{"compound": "orthorhombic-I HfO2", "space_group": "Pbca", "system": "Hf vacancy", "method": "r2SCAN with HSE06 band edges", "N_unpaired (q = +3)": 1, "N_unpaired (q = +1)": 1, "N_unpaired (q = 0)": 0.00, "N_unpaired (q = -1)": 1, "N_unpaired (q = -2)": 0.00, "N_unpaired (q = -3)": 1}
{"compound": "ordered zinc-blende GaInAs2", "system": "platinum diffusing interstitially, net charge 0", "method": "hybrid DFT (HSE06)", "ΔEm for three-dimensional migration [eV]": 0.65}
{"compound": "molybdenum arsenide (Mo2As3)", "space_group": "C2/m", "method": "DFT (r2SCAN)", "calculated energy band gap [eV]": 0.00}
{"compound": "YFeCoB2", "space_group": "I-4m2", "system": "(001) surface, ending in B over FeCo", "method": "DFT (r2SCAN)", "work function φ [eV]": 5.51}
{"compound": "niobium sulfide (NbS4)", "space_group": "C2/c", "system": "arsenic atom occupying a sulfur lattice site, site 8f at 0.25 0.44 0.56", "method": "r2SCAN+rVV10 with HSE06 band edges", "N_unpaired (q = 0)": 1, "N_unpaired (q = -1)": 0.00}
{"compound": "strontium gallium oxide (Sr3Ga4O9)", "space_group": "P-1", "system": "oxygen monovacancy, site 2i at 0.3 0.64 0.91, in the growth that favours it most", "method": "r2SCAN with HSE06 band edges", "remark": "further charges may be stable", "defect formation energy ΔHD,q (q = +2, EF = EV) [eV]": -4.44, "defect formation energy ΔHD,q (q = +1, EF = EV) [eV]": -1.41, "defect formation energy ΔHD,q (q = 0, EF = EV) [eV]": 0.51}
{"compound": "21R-SiC", "system": "arsenic atom occupying a silicon lattice site, site 3a at 0 0 0.62, in the growth that favours it most", "method": "r2SCAN with HSE06 band edges", "defect formation energy ΔHD,q (q = +1, EF = EV) [eV]": 0.12, "defect formation energy ΔHD,q (q = 0, EF = EV) [eV]": 2.79}
{"compound": "Hg2AgBS4", "space_group": "Pmn21", "system": "(010) surface, terminated by 2 S over 2 Hg", "method": "DFT (r2SCAN)", "mean of the two principal surface stresses (tension positive) [N/m]": 0.3}
{"compound": "ilmenite-type MnZnO3", "system": "(10-14) surface, terminated by O over 2 O", "method": "r2SCAN+U", "m_loc of the uppermost Mn sites [Bohr magnetons]": 2.63}
{"compound": "AuGa intermetallic", "space_group": "Pnma", "system": "(100) surface, terminated by Ga over 2 Au", "method": "DFT (r2SCAN)", "outward displacement of the outermost Ga atoms relative to the slab centre [Å]": -0.13}
{"compound": "La3Y2ScTe6", "space_group": "C2/m", "system": "(001) surface, ending in half a plane of Sc over Te", "method": "r2SCAN+rVV10", "work function φ [eV]": 3.29}
{"compound": "α-Al2O3", "space_group": "R-3c", "system": "defect pair of a hafnium atom occupying an aluminum lattice site and a hafnium atom occupying an aluminum lattice site", "method": "hybrid DFT (HSE06)", "remark": "shallow levels aren't counted", "highest stable q [e]": 2}